DFT results

At the r²SCAN+D3(BJ) level, Sb substituting for Ge (next to 2 C and 2 Ge) in Ge4SiC (I-4m2) (1 in 20) shows a substitution energy E_sub of 0.80 eV.

According to DFT-LDA, Pt4SeS7 (Pm) (remark: doubtful: it includes the strain energy of another functional's geometry) has a mixing energy relative to PtS₂ and PtSe₂ in the R3̄m structure of 2.038 meV per atom.

At the HSE level, a neutral Ta-site vacancy in TaTi₃C₄ (Cmmm, No. 65) (48-atom cell, from the pure elements) (remark: doubtful: it includes the strain energy of another functional's geometry) shows a ΔE_f of 8.65 eV.

According to r²SCAN, neutral Nb on the Mn site in ZrNbMn₄ (F4̄3m, No. 216) (24-atom cell, from the pure elements) has a ΔE_f of 0.34 eV.

According to r²SCAN+D3(BJ), KIrS2 (R-3m) has an E_form of -0.96 eV/atom.

At the r²SCAN level, a neutral Hg-site vacancy (site 1 of 7) in Hg₇Se₃Te₄ (Cm, No. 8) (42-atom cell) shows an average nearest-neighbor outward relaxation at the defect site of -0.127 Å and a greatest distance moved by any host atom of 0.306 Å.

According to MACE-MPA-0 (machine-learned potential), FeCoPt (100) (I4mm, No. 107) (4.0 Å film) has a surface energy γ of 2.19 J/m^2.

According to GGA-PBEsol, Tl substituting for Ga in chalcopyrite CuGaSe2 (I-42d) (6.25% Tl) has a theoretical E_gap (HOMO-LUMO) of 0.017 eV.

According to GGA-PBEsol, AuCuSnBi (112̄0) (P3m1, No. 156) (4.4 Å film) has an electronic density of states near the Fermi level (within about 0.2 eV) of 0.488 states/eV per atom.

According to GGA-PBEsol, Mn₂ZnO₆ (112̄0) (P3̄1m, No. 162) (9.6 Å film) has an avg. NN distance r_NN of 1.788 Å, a film thickness (nucleus to nucleus) of 8.805 Å and a shortest interatomic distance d_min of 1.644 Å.

According to r²SCAN, Co2NiGa3 (P-3m1) (remark: doubtful; without LO-TO splitting) has a highest Γ-point phonon frequency of 250 cm⁻¹.

According to PET-OMat-S (machine-learned potential), Cd replacing Pd in BaCa₃Pd (Pm3̄m, No. 221) (1 in 8) has a substitution energy E_sub of 1.42 eV.